Computed values

We ran DFT-PBEsol on Pd6Ge2Si (P-6) (+1.5% biaxial strain in the (0001) plane) and found that its D(E) averaged from about 0.2 eV below to about 0.2 eV above EF is 0.211 states/eV per atom. When Heusler Co₂FeGe is calculated with DFT-PBE (remark: doubtful), the D(E) averaged from about 0.2 eV below to about 0.2 eV above EF is 0.803 states/eV per atom and the spin polarisation near the Fermi level is -52.50 %. When zinc-blende GaBi (F-43m) (+1.6% uniaxial strain along [001], other dimensions held) is calculated with DFT-PBEsol (remark: doubtful: the k-mesh, or the interpolation on it, may be too coarse), the D(E) averaged from about 0.2 eV below to about 0.2 eV above EF is 0.116 states/eV per atom. When NiSi₂ (I4/mcm) ((001) biaxial strain, ε = +2.4%) is calculated with rVV10, the D(E) averaged from about 0.2 eV below to about 0.2 eV above EF is 0.386 states/eV per atom and the ΔE vs. the undeformed cell is 13.94 meV atom⁻¹. When ZnAgPt₂ (P4/mmm) is calculated with DFT-PBEsol, the D(E) averaged from about 0.2 eV below to about 0.2 eV above EF is 0.346 states/eV per atom and the average vF is 9.004 10⁵ m/s. When Ni₂Zr₃PdSi₃ (P3m1) is calculated with DFT (LDA), the D(E) averaged from about 0.2 eV below to about 0.2 eV above EF is 0.570 states/eV per atom. When In₄PNSb₂ (Pmm2) is calculated with DFT-PBEsol, the D(E) averaged from about 0.2 eV below to about 0.2 eV above EF is 0.178 states/eV per atom. When hexagonal FeSe (P63/mmc) (+0.75% biaxial strain in the (0001) plane) is calculated with DFT (LDA), the D(E) averaged from about 0.2 eV below to about 0.2 eV above EF is 1.186 states/eV per atom, the average vF is 2.843 10⁵ m/s, the spin polarisation near the Fermi level is -43.11 % and the highest spin magnetic moment among all atomic sites is 2.121 Bohr magnetons. When Cu3Au5 (I4/mmm) (-2.4% uniaxial strain along [110]) is calculated with WC, the D(E) averaged from about 0.2 eV below to about 0.2 eV above EF is 0.276 states/eV per atom. When W₂HfGe₃Si₃ (I4mm) is calculated with DFT-r2SCAN, the D(E) averaged from about 0.2 eV below to about 0.2 eV above EF is 0.218 states/eV per atom. When LiMg (Pm-3m) (using the MgAu cell parameters) is calculated with DFT-PBE, the D(E) averaged from about 0.2 eV below to about 0.2 eV above EF is 0.385 states/eV per atom and the average vF is 9.092 10⁵ m/s. When WTi₂Si₂Ge₄ (C2) is calculated with DFT (LDA), the D(E) averaged from about 0.2 eV below to about 0.2 eV above EF is 0.307 states/eV per atom.